monoclinic NiV2O6 (space group C2/c, monoclinic), (001) surface plane, film thickness 10.6 Å; PBEsol+DMFT; calculated band gap 2.93 eV
hexagonal MnCuGa (space group P-62m, hexagonal); mBEEF (remark: doubtful: it includes the strain energy of another functional's geometry); formation energy per atom -0.19 eV atom⁻¹
monoclinic ScSbSe3 (space group P2_1/m, monoclinic), nanosheet, number of layers: 2; rVV10; cleavage energy 0.35 J/m²
B2 PdCu (space group Pm-3m), W substituting for Cu, 1 in 16; r²SCAN+SOC; density of states within about 0.4 eV of the Fermi energy 0.400 states/eV per atom
orthorhombic V5Co (space group Cmmm, orthorhombic), neutral Vac_V defect (next to 4 Co and 4 V), cell size N_atoms = 36; BEEF-vdW; density of states within about 0.4 eV of the Fermi energy 1.220 states/eV per atom
SrBiF5 (space group C2/c), (110) surface, 8.4 Å film; vdW-DF3-opt2; conduction band minimum below the vacuum level 2.30 eV
tetragonal GaGe2Sb (space group I-42d, tetragonal), neutral Ga_Sb defect, vs. pure elements, 32 atoms/cell; r²SCAN; E_form 0.30 eV
Mg3Cd3Se4Te2 (space group P3m1), As substituting for Te (next to 4 Cd), 1 in 8; r²SCAN+D3(BJ); substitutional energy 1.34 eV
cubic SrAu4Sn (space group F-43m, cubic), Ni_Au defect, 1 out of 16; r²SCAN+rVV10; total spin moment m_s of the cell 1.085 Bohr magnetons; largest local spin magnetic moment μ_spin 0.740 Bohr magnetons
rhombohedral NaF3 (space group R-3m, rhombohedral), (11-20) surface plane, film thickness 5.6 Å; r²SCAN; calculated band gap 2.40 eV
trigonal HfPt3Se5Te3 (space group P3m1, trigonal); LDA; density of states within about 0.4 eV of the Fermi energy 0.318 states/eV per atom
trigonal CsHgBiF6 (space group P312, trigonal), (11-20) surface plane, film thickness 9.4 Å; HSE12+SOC; calculated smallest direct gap 4.901 eV